First-principles data

[DFT (PBE)] MnCdPI in P3m1, (11-20)-oriented surface, t_film = 5.9 Å (remark: doubtful: the cells may differ in a second way, such as a distortion that only some of them made, so their differences needn't come from the stated change): mean distance to the nearest neighbour = 2.445 Å, distance between the film's outermost nuclei = 6.493 Å, shortest distance between two atoms = 2.208 Å
[DFT-LDA] ordered FeS0.5Se0.5 in P4mm, two-dimensional crystal, 1-layer-thick film (remark: doubtful: it includes the strain energy of another functional's geometry): formation energy = -0.40 eV/atom
[r2SCAN meta-GGA] Al2GeSiO7 in Cm, F at the O position (site 5 of 5), doped with 14.3% fluorine: net spin moment of the cell = 1 μB
[DFT (PBE)] MgGeO3 in C2/m: density = 4.585 g/cm³, mean distance to the nearest neighbour = 1.886 Å, lattice constant a = 11.23 Å, lattice constant b = 2.991 Å, lattice constant c = 6.491 Å, β of the conventional cell = 105.6 ° [experiment: MgGeO3 (ilmenite, R-3): density 4.97 g/cm³]
[DFT (PBEsol)] AlInPSb in Pmm2: energy of mixing from In2PSb and Al2PSb in the P-4m2 structure = 8.323 meV/atom
[EAM (force field)] MgAl4 in P-1, (010) surface, 4.7 Å film (remark: doubtful): surface energy = 1.03 J/m2
[DFT (PBEsol)] WGeSi in I4mm, (110)-oriented surface, t_film = 4.6 Å (remark: doubtful): density of states within about 0.2 eV of the Fermi level = 0.879 states/eV per atom
[MS2] In2GaP2As in P3m1, neutral In-site vacancy (next to 3 As and 1 P), 24-atom supercell, referenced to the pure elements (remark: doubtful: it includes the strain energy of another functional's geometry): formation energy = 3.21 eV
[optB88-vdW] dolomite-type BaB2TiO6, Sb at the Ti position, 1/4 substitution: net spin moment of the cell = 0.966 μB, largest spin moment on one atom = 0.255 μB
[WC] CuAl3 in Pm-3m, (111)-oriented surface, t_film = 6.7 Å (remark: doubtful: it includes the strain energy of another functional's geometry): surface energy = 0.87 J/m2
[PET-MAD-S 1.6 (machine-learned potential)] B1 PbS, (001)-oriented surface, t_film = 11.9 Å: surface energy = 0.16 J/m2
[DFT (PBEsol)] Cd2HgSeTe2 in P3m1, (11-20)-oriented surface, t_film = 9.0 Å: ionization potential = 5.28 eV
[PET-OMAD-S (machine-learned potential)] ordered Zr0.5Ti0.5O2 in I4_1/a: volume = 10.6 Å³/atom
[PW91] LuNi2B2C in I4/mmm: density of states within about 0.2 eV of the Fermi level = 0.487 states/eV per atom
[r2SCAN meta-GGA] B2 YIr in Pm-3m, (110) surface, 9.6 Å film: surface energy = 1.57 J/m2
[PET-OMat-S (machine-learned potential)] Fe5NiC2 in C2: formation energy = 0.04 eV/atom